Calculated properties

- tetragonal NbV4Si3 in I4/mcm, +2.4% biaxial strain parallel to (001): DFT-PBEsol volume 13.8 Å³/atom